Simulation summary

4H-SiC, niobium atom occupying a silicon lattice site, 4H polytype, charge -1, spin 1, on the quasi-cubic site of Si, about C3v symmetry, nucleus: Si with 4 C at 1.84 to 1.92 Å, 2.9 Å from the atom with the most spin, mean of 3 alike by HSE06 (remark: the isotropic part lacks core polarization) → isotropic ²⁹Si hyperfine coupling a -25.9 MHz, axial ²⁹Si hyperfine coupling b (A∥ = a + 2b) -0.54 MHz